DFT results

[r²SCAN + SOC] silver bismuth indium sulfide Ag4Bi3InS8 in R-3m, free holes (remark: The undoped crystal's own electrons and holes change the coefficient by 10 μV/K or more up to 10²⁰ per cm³ at 300 K, up to 10²¹ at 600 K and up to 10²¹ at 900 K, and the second set's often at heavier doping and lower temperature too. Those values hang on the overlap, and on giving electrons and holes the same relaxation time. r2SCAN can close a real gap. HSE06 gives these bands a gap of 0.06 eV): absolute Seebeck coefficient S(T = 300 K) at doping level N = 1e+18 cm⁻³ = 42 μV/K, absolute Seebeck coefficient S(T = 300 K) at doping level N = 1e+19 cm⁻³ = 44 μV/K, absolute Seebeck coefficient S(T = 300 K) at doping level N = 1e+20 cm⁻³ = 56 μV/K, absolute Seebeck coefficient S(T = 300 K) at doping level N = 1e+21 cm⁻³ = 70 μV/K
[PBEsol + SOC] hafnium titanium oxide HfTi2O in Cmmm: phonon cutoff energy = 70 meV
[HSE06 + SOC] Cu4CdZnSn2S8 in P-42m: Seebeck coefficient Sa of the undoped material at 600 K = -558 μV/K, Seebeck coefficient Sa of the undoped material at 900 K = -344 μV/K, intrinsic c-axis thermopower at 600 K = -610 μV/K, intrinsic c-axis thermopower at 900 K = -405 μV/K
[DFT (r2SCAN)] Pd7P3 in R-3: Pd–P nearest-neighbor distance = 2.30 Å
[DFT (r2SCAN)] calcium arsenide CaAs3 in P-1: dNN(As–As) = 2.43 Å, Ca–As nearest-neighbor distance = 3.02 Å
[DFT (r2SCAN)] Sr2Cu2CoO2S2 in I4/mmm: √⟨u_c²⟩ of Sr at 298 K = 0.087 Å, r.m.s. amplitude of thermal vibration of Sr transverse to the c-axis at T = 298 K = 0.084 Å, √⟨u_c²⟩ of Cu at 298 K = 0.130 Å, r.m.s. amplitude of thermal vibration of Cu transverse to the c-axis at T = 298 K = 0.147 Å, √⟨u_c²⟩ of Co at 298 K = 0.104 Å, r.m.s. amplitude of thermal vibration of Co transverse to the c-axis at T = 298 K = 0.065 Å
[hybrid DFT (HSE06)] zinc indium gallium telluride ZnInGaTe4 in I-4: electronic dielectric constant = 8.50, optical refractive index = 2.92, birefringence Δn = 0.030, sub-bandgap reflectance = 0.239, electronic polarizability αe = 37.7 Å³ per formula unit
[r²SCAN+U] BaSrNiWO6 in F-43m: W–O nearest-neighbor distance = 1.92 Å, Ni–O nearest-neighbor distance = 2.08 Å, Ba–O nearest-neighbor distance = 2.83 Å, Sr–O nearest-neighbor distance = 2.83 Å
[HSE06 + SOC] AlTaS4 in P2/m, holes: absolute Seebeck coefficient S(T = 900 K) at doping level N = 1e+18 cm⁻³ = -113 μV/K, absolute Seebeck coefficient S(T = 900 K) at doping level N = 1e+19 cm⁻³ = 265 μV/K, absolute Seebeck coefficient S(T = 900 K) at doping level N = 1e+20 cm⁻³ = 306 μV/K, absolute Seebeck coefficient S(T = 900 K) at doping level N = 1e+21 cm⁻³ = 150 μV/K
[r²SCAN + SOC] La3ONS2 in C2/m, holes: maximum power factor divided by relaxation time at 300 K = 13 ×10¹⁰ W/(m K² s), maximum power factor divided by relaxation time at 600 K = 18 ×10¹⁰ W/(m K² s), maximum power factor divided by relaxation time at 900 K = 18 ×10¹⁰ W/(m K² s)
[DFT (r2SCAN)] Zn2SnGeP4 in I-4, temp. 600 K: intragranular κ_lat along the a axis (grain size 100 nm) = 6.1 W/(m·K), lattice contribution to the thermal conductivity along b within one grain of size 100 nm = 6.1 W/(m·K), lattice thermal conductivity κL of an individual 100 nm crystallite along the c axis = 5.6 W/(m·K)
[r²SCAN + SOC] InAsS4 in I-4, electrons: absolute Seebeck coefficient S(T = 900 K) at doping level N = 1e+18 cm⁻³ = -630 μV/K, absolute Seebeck coefficient S(T = 900 K) at doping level N = 1e+19 cm⁻³ = -433 μV/K, absolute Seebeck coefficient S(T = 900 K) at doping level N = 1e+20 cm⁻³ = -243 μV/K, absolute Seebeck coefficient S(T = 900 K) at doping level N = 1e+21 cm⁻³ = -104 μV/K
[r²SCAN+U+rVV10 and HSE06] cesium vanadium bromide CsVBr3 in P6_3/mmc: electronic dielectric constant = 3.30, lattice contribution to the static dielectric constant = 2.69, optical refractive index = 1.82, birefringence Δn = 0.090, sub-bandgap reflectance = 0.084, electronic polarizability αe = 16.0 Å³ per formula unit
[HSE06 + SOC] cesium hexafluoroarsenate in R-3, conduction electrons: absolute Seebeck coefficient S(T = 900 K) at doping level N = 1e+18 cm⁻³ = -608 μV/K, absolute Seebeck coefficient S(T = 900 K) at doping level N = 1e+19 cm⁻³ = -410 μV/K, absolute Seebeck coefficient S(T = 900 K) at doping level N = 1e+20 cm⁻³ = -220 μV/K, absolute Seebeck coefficient S(T = 900 K) at doping level N = 1e+21 cm⁻³ = -68 μV/K
[r²SCAN + SOC] lutetium bismuth oxide LuBiO4 in P2_1/c (remark: The undoped crystal's own electrons and holes change the coefficient by 10 μV/K or more up to 10¹⁹ per cm³ at 900 K, and the second set's often at heavier doping and lower temperature too. Those values, of which some even have their sign reversed, hang on the gap, and on giving electrons and holes the same relaxation time. r2SCAN usually makes a gap too narrow. HSE06 gives these bands a gap of 2.15 eV; The holes are so heavy that they may hop rather than move in bands, which the calculation assumes): relaxation-time-normalized electrical conductivity of the undoped crystal along its most conductive axis at 900 K = 0.017 ×10¹⁸ per Ω m s, undoped σ/τ along the second-best conducting axis at 900 K = 0.014 ×10¹⁸ per Ω m s, undoped σ/τ along the least conducting axis at 900 K = 0.014 ×10¹⁸ per Ω m s
[r²SCAN+U] nickel scandium fluoride NiScF5 in C2/c (remark: without LO-TO splitting): ω_max(Γ) = 614 cm-1
[HSE06 + SOC] NbNiAs in Pnma, electrons: absolute Seebeck coefficient S(T = 900 K) at doping level N = 1e+18 cm⁻³ = 3 μV/K, absolute Seebeck coefficient S(T = 900 K) at doping level N = 1e+19 cm⁻³ = 3 μV/K, absolute Seebeck coefficient S(T = 900 K) at doping level N = 1e+20 cm⁻³ = -3 μV/K, absolute Seebeck coefficient S(T = 900 K) at doping level N = 1e+21 cm⁻³ = -48 μV/K
[hybrid DFT (HSE06)] intermetallic Na6LiCd in C2/m, Cd 3d5/2 XPS peak: electron binding energy with the Fermi level taken as zero = 402.48 eV
[r²SCAN and r²SCAN+rVV10] Ca12Bi4PN3 in Im-3m: low-frequency dielectric constant = 28.7
[HSE06 + SOC] calcium molybdenum nitride CaMoN3 in C2/m: S (undoped, 900 K) = 122 μV/K
[r²SCAN+rVV10] barium strontium sulfide BaSr3S4 in P4/mmm, temp. 600 K: median phonon mean free path for heat conduction = 22 nm, κ-weighted median phonon speed = 2.4 km s⁻¹, thermal-conductivity-weighted median phonon lifetime = 9.4 ps
[r²SCAN+rVV10] barium tungsten sulfide Ba2WS5 in I4mm, temp. 300 K: median phonon mean free path for heat conduction = 17 nm, κ-weighted median phonon speed = 1.9 km s⁻¹, thermal-conductivity-weighted median phonon lifetime = 8.0 ps
[DFT (r2SCAN)] silver scandium indium oxide Ag2ScInO4 in P-3m1, temp. 300 K: intragranular κ_lat along the a axis (grain size 100 nm) = 11 W/(m·K), lattice contribution to the thermal conductivity along b within one grain of size 100 nm = 11 W/(m·K), lattice thermal conductivity κL of an individual 100 nm crystallite along the c axis = 12 W/(m·K)
[DFT (r2SCAN)] actinium oxybromide in P4/nmm (remark: without LO-TO splitting): ω_max(Γ) = 430 cm-1